DFT results

orthorhombic ZrV2B4 in Immm by DFT (r2SCAN) -> bare intraband plasma frequency ħω_p 3.20 eV, smallest principal Drude plasma energy ħω_p 2.96 eV, lowest plasmon energy 22.50 eV, solar absorptance at zero transmittance 43 %, visible light transmittance of a 10 nm film 23 %, width of the hyperbolic frequency range 0.00 eV
YScIr2Ge4 in Immm by DFT (r2SCAN) -> bare intraband plasma frequency ħω_p 3.30 eV, smallest principal Drude plasma energy ħω_p 2.45 eV, lowest plasmon energy 18.13 eV, solar absorptance at zero transmittance 51 %, visible light transmittance of a 10 nm film 27 %, width of the hyperbolic frequency range 0.00 eV
tetragonal Ta5Mo4Pd in P4/mmm by DFT (r2SCAN) -> bare intraband plasma frequency ħω_p 4.80 eV, smallest principal Drude plasma energy ħω_p 4.30 eV, lowest plasmon energy 14.72 eV, −ε_1/ε_2 at 633 nm 0.13, solar absorptance at zero transmittance 37 %, visible light transmittance of a 10 nm film 20 %
Ba3Mg2Al7 in R-3m by DFT (r2SCAN) -> bare intraband plasma frequency ħω_p 4.19 eV, smallest principal Drude plasma energy ħω_p 3.83 eV, lowest plasmon energy 11.28 eV, −ε_1/ε_2 at 633 nm 0.26, solar absorptance at zero transmittance 35 %, visible light transmittance of a 10 nm film 19 %
trigonal Nb3VC2As2 in P3m1 by DFT (r2SCAN) -> bare intraband plasma frequency ħω_p 4.53 eV, smallest principal Drude plasma energy ħω_p 4.35 eV, lowest plasmon energy 21.57 eV, solar absorptance at zero transmittance 43 %, visible light transmittance of a 10 nm film 24 %, width of the hyperbolic frequency range 0.00 eV
monoclinic Pt3IrTe8 in C2/m by r2SCAN+rVV10 -> bare intraband plasma frequency ħω_p 3.60 eV, smallest principal Drude plasma energy ħω_p 2.90 eV, lowest plasmon energy 19.24 eV, solar absorptance at zero transmittance 43 %, visible light transmittance of a 10 nm film 18 %, width of the hyperbolic frequency range 0.00 eV
monoclinic Ti3Ta4Nb4 in C2/m by DFT (r2SCAN) -> bare intraband plasma frequency ħω_p 4.69 eV, smallest principal Drude plasma energy ħω_p 4.12 eV, lowest plasmon energy 10.08 eV, −ε_1/ε_2 at 633 nm 0.45, solar absorptance at zero transmittance 33 %, visible light transmittance of a 10 nm film 32 %
cubic ZrPd3 in Pm-3m by DFT (r2SCAN) -> bare intraband plasma frequency ħω_p 2.63 eV, lowest plasmon energy 9.42 eV, solar absorptance at zero transmittance 43 %, visible light transmittance of a 10 nm film 8 %, average interband dielectric loss factor ε″ over the 800–2500 nm band 13